We ran transition-state theory on HSE06-D3(BJ)//r2SCAN+rVV10 with a ωB97M-V cluster correction on the reaction O-AsCl2* + H2O → O-AsCl(OH)* + HCl (co-reactant's ligand exchange; following O-H* + AsCl3 → O-AsCl2* + HCl; the grafted As is bonded to one O of the surface) on α-cristobalite SiO₂(101) at a hydroxyl coverage of 4.9 nm⁻² (one OH per silanol Si) (slab area 1.63 nm² per cell) (remark: r2SCAN+rVV10 missed its lab check on barriers; a higher saddle may lie on the way) and found that its decadic logarithm of the rate of passage over the barrier (s⁻¹ per empty site) starting from gas at 1 Torr and 100 °C is -2.0, its decadic logarithm of the rate of passage over the barrier (s⁻¹ per empty site) starting from gas at 1 Torr and 200 °C is -1.2, its decadic logarithm of the rate of passage over the barrier (s⁻¹ per empty site) starting from gas at 1 Torr and 300 °C is -0.7, its decadic logarithm of the rate of passage over the barrier (s⁻¹ per empty site) starting from gas at 1 Torr and 400 °C is -0.3, its base-10 log of the elementary-step rate constant, in s⁻¹, from the adsorbed initial state at 100 °C is -0.8 and its base-10 log of the elementary-step rate constant, in s⁻¹, from the adsorbed initial state at 200 °C is 1.9.